Simulation summary

Compound, Symmetry, Method, Mean Mg Bader volume [Å^3], Mean Zr Bader volume [Å^3], Mean N Bader volume [Å^3]
ZrMgN2, Pnma, r2SCAN, 5.1, 11.8, 18.1